First-principles data

* reactant complex of the gas-phase reaction Hf(CH3)2Cp2 + HOSiH2OSiH2OH → Hf(OSiH2OSiH2OH)(CH3)2Cp + CpH, singlet; second reactant: a molecular model of a pair of neighbouring silanols; surface modeled: silica: PW6B95-D3(BJ)//ωB97X-D3(BJ) (remark: not checked against measurements) 298 K enthalpy referenced to the isolated reactants -32.1 kJ mol⁻¹
* Rh (space group No. 225), freestanding (110) thin film (t = 1.21 nm), 9 atomic planes, ordered array of 9.8 Cl adatoms per nm² on the upper surface: RPBE on rescaled r2SCAN geometries (remark: not checked against measurements; the adsorbed atoms are so close that they probably repel and overlap) [E(slab + n Cl) − E(slab) − (n/2) E(Cl2)]/n without ZPE -1.04 eV
* Mo deposition on an Mo(110) substrate by thermal ALD with sequential exposures to MoCl5 and then H2O, doses: 10 Pa for 2 s then 100 Pa for 10 s, with 5 s purges: a mean-field microkinetic model on r2SCAN+rVV10//rev-vdW-DF2 (worse than guessing on published processes) (remark: this model missed its lab check; saturation is unsure, as dense layers rebuild the surface; no growth of Mo, with solid MoCl2 favoured; that may be false, as this functional puts deposition too far uphill) net Mo gain per ALD cycle at a substrate temperature of 100 °C 0.00 atoms/nm², net Mo gain per ALD cycle at a substrate temperature of 200 °C 0.00 atoms/nm²
* silver interstitial in amorphous Ru50Ta50, inserted into the largest voids, then relaxed, average over sites: DFT (r2SCAN) (remark: not checked against measurements; a learned potential made the glass; some hops end in hardly any well) dissolution energy at the saddle point of the lowest-barrier hop, relative to bulk Ag 2.93 eV
* otherwise H-covered Si(110), reaction GeH3* + H* → GeH2* + H2(g) (elimination from an adsorbed fragment; the group's H leaves with the other site's H) at two bonded surface atoms (Si-GeH3 and Si-H), 1.25 nm² cell: rev-vdW-DF2//r2SCAN+rVV10 (remark: not checked against measurements; may be too high, as the path was followed without spin) activation barrier 2.10 eV, overall energy barrier including desorption (largest rise from any state to a later one) 2.10 eV
* single oxygen vacancy near the interface between (100)-oriented orthorhombic Hf0.5Zr0.5O2 and the amorphous SiO2 beneath it, 1.8 Å into the amorphous SiO2 from interface 1, total charge 0, reaction: Si-Si + a free H atom → Si• + H-Si, or a bridge of H: HISS (remark: one path at one site in one model; an end point may not be fully relaxed; may include a change elsewhere in the stack; the path dips below its end; not checked against measurements) energy of the final state relative to the neutral site alone and a free H atom -0.39 eV
* gaseous Zr(SMe)4, name: tetrakis(methanethiolato)zirconium: PBE0-D3(BJ)//ωB97X-D3(BJ) (remark: not checked against measurements) vertical ionization energy 8.39 eV, adiabatic ionization potential 7.88 eV, EA (vertical) 0.75 eV, EA (adiabatic) 1.28 eV, vertical detachment energy (VDE) of the anion 1.52 eV
* C14 YOs2 (space group No. 194), r2SCAN-relaxed structure: LAK + Boltzmann transport with a constant mean free path (remark: the same calculation in r2SCAN missed its lab check) 1/(e·abs(mean R_H)) at 295 K 4.78 ×10²² cm⁻³, Hall mobility μ_H at 295 K per nanometer of mean free path 1.23 cm²/(V s)
* gaseous Fe(C6H6), name: (benzene)iron: CCSD(T)//ωB97X-D3(BJ) (remark: not checked against measurements) vertical ionization energy 6.26 eV, EA (vertical) 0.46 eV
* reaction 3 TiSi(s) + Si3H8(g) → 3 TiSi2(s) + 4 H2(g): RPBE//rev-vdW-DF2 (remark: not checked against measurements) ZPE-uncorrected reaction energy (electronic energies only) -0.43 eV, Gibbs free energy change at 200 °C for gaseous reactants and products each at 1 bar -1.94 eV, Gibbs free energy change at 300 °C for gaseous reactants and products each at 1 bar -2.22 eV, Gibbs free energy change at 400 °C for gaseous reactants and products each at 1 bar -2.50 eV
* (2×2)-O_hcp/Ru(0001) at θ_O = 0.25, C atom (bonded to 2 H, C and Ru) of intact adsorbed RuCpEt(CO)2, surface coverage 0.99 nm⁻²: r2SCAN ΔSCF on r2SCAN+rVV10 geometries (remark: not checked against measurements; at best metastable, as a reacted form is lower) core-level C 1s binding-energy shift (relative to C bonded to 2 H, C and Ru in gaseous RuCpEt(CO)2, after adding the adsorbate-free surface's work function) -0.80 eV, initial-state part of the C 1s shift (relative to C bonded to 2 H, C and Ru in gaseous RuCpEt(CO)2, after adding the adsorbate-free surface's work function) 1.24 eV, final-state (screening) part of the C 1s shift (relative to C bonded to 2 H, C and Ru in gaseous RuCpEt(CO)2, after adding the adsorbate-free surface's work function) -2.04 eV
* gas-phase dissociative electron attachment e⁻ + GeHMeCl2 → GeHMeCl⁻ + Cl: ωB97M-V//ωB97X-D3(BJ) (remark: not checked against measurements) thermodynamic threshold (T = 0 K) 2.03 eV